Computed values

[HSE12s] TaWO4 (Cm), neutral W-on-Ta antisite, 36-atom cell: density of states within about 0.4 eV of the Fermi level = 0.157 states/eV per atom
[SOGGA] CaRu2P2 (I4/mmm, #139), neutral carbon interstitial, 25-site supercell, all Δμ = 0 relative to the elemental phases (remark: doubtful: it includes the strain energy of another functional's geometry): formation energy = 1.93 eV
[TASK] Mg3Ag2Al7 (R-3m, #166): density of states within about 0.4 eV of the Fermi level = 0.280 states/eV per atom
[DFT-LDA] Co4AlSi3Ge4 (I-42m) (remark: doubtful: it includes the strain energy of another functional's geometry): energy of mixing from CoSiGe and CoAlGe in the P4/nmm structure = -4.658 meV/atom
[GGA-PBEsol] Nb5Mn4Ru (P4/mmm), (110) surface, 4.3 Å film: surface energy = 2.58 J/m²
[r²SCAN] Y3C (11-20) (R-3m, #166), 7.1 Å slab: mean distance to the nearest neighbour = 2.556 Å, distance between the film's outermost nuclei = 5.483 Å, shortest distance between two atoms = 2.263 Å
[HSEsol] Ca2PbBr6, sheet: theoretical widest gap near the Fermi level = 4.417 eV, theoretical gap between filled and empty levels = 4.417 eV
[r²SCAN] Sr4RhPt (C2/c), (001) surface, 5.6 Å film: mean distance to the nearest neighbour = 2.925 Å, distance between the film's outermost nuclei = 3.785 Å, shortest distance between two atoms = 2.683 Å
[r²SCAN] FeCo5Ni2 (100) (I4/mmm, #139), 8.7 Å slab: surface energy = 2.43 J/m²
[SCAN+rVV10] Sc3PdNi2 (P4/mmm), (110) surface, 9.0 Å film: work function = 3.66 eV
[HSEsol] Y3PdAg2 (P-3m1, #164): density of states within about 0.2 eV of the Fermi level = 0.527 states/eV per atom
[HSE] Hf2Zr2C3 (P-1), neutral Zr-on-Hf antisite, 28-atom cell, from the pure elements (remark: doubtful: it includes the strain energy of another functional's geometry): formation energy = 0.03 eV
[optPBE-vdW] ZrTa2WC4 (I-4m2, #119), neutral zirconium vacancy, 32-site supercell, all Δμ = 0 relative to the elemental phases: formation energy = 4.04 eV
[r²SCAN] hcp Au (11-20), 7.1 Å slab (remark: doubtful): work function = 5.00 eV; vs experiment: Au (phase not stated): work function 5.2 eV (high vacuum, free of Hg or oil contamination)
[PBEsol+DMFT] H2MnSeO5 (C2/c, #15), substitutional iron on the manganese site, 1 out of 4 (remark: not the ground state): largest lasting moment of a d shell in the paramagnet = 4.846 μB, largest instantaneous moment of a d shell = 4.862 μB
[HSE] Ni3Bi2Se2 (I213, #199), substitutional tellurium on the selenium site, 1 out of 8: density of states within about 0.4 eV of the Fermi level = 0.239 states/eV per atom